Simulation summary

[PBE+D3] cubic InN (indium(III) nitride) (space group F-43m, No. 216), (110) surface, 14.1 Å film: calculated minimum vertical band gap = 0.330 eV; vs measured: bulk InN (zincblende, F-43m): band gap 0.61 eV (direct)
[PBEsol] fcc titanium, Ti_i× center, 36-atom cell, from the pure elements: formation energy E_f = 2.65 eV
[PW91] trigonal ordered InP0.5Sb0.5 (space group P3m1, No. 156), (11-20) surface, 8.7 Å film: electron affinity (EA) = 3.66 eV
[PET-MAD-S 1.6+D3(BJ) (machine-learned potential)] monoclinic I4S3Sb4Se (space group Pm, No. 6): bulk modulus = 21 GPa